Computed values

Crystal & Space group & Case & Functional & Shear elastic modulus [GPa] & Young's modulus [GPa] \\
\hline
TaReSi & P-62m & - & r2SCAN & 130 & 337 \\
pyrite-type NiSe2 & Pa-3 & no spin & r2SCAN & 39 & 100 \\